First-principles data

At the HSE06 on r2SCAN geometries level, an In atom (bonded to 5 O; 2.93 Å from the defect) at an O vacancy (charge 0; the missing O was bonded to 1 In, 1 Ga and 2 Zn; nearest metals Zn at 1.6 Å, Ga at 1.8 Å, Zn at 1.8 Å, In at 2.9 Å and Zn at 3.4 Å) in amorphous phase of In-Ga-Zn-O with 2:1:2 cation stoichiometry (remark: such values missed their lab check, which had only other elements; a learned potential made the glass) shows a ¹¹⁵In nuclear quadrupole coupling constant (C_Q) of 280 MHz.
At the r2SCAN-D4//ωB97X-D3(BJ) level, gaseous Re(O)Me (name: methyloxorhenium) shows a change in electronic energy from triplet to quintet of 0.09 eV.